Simulation summary

## low-density amorphous InGaZnO₄ (5.53 g/cm³), O atom (bonded to 2 In, 1 Ga and 1 Zn at 1.86 to 2.22 Å), defect-free, quenched sample 3
DFT-r2SCAN results
remark: such values missed their lab check; a learned potential made the glass
¹⁷O quadrupolar coupling constant C_Q: -3.35 MHz
asymmetry parameter of the nuclear quadrupole interaction: 0.89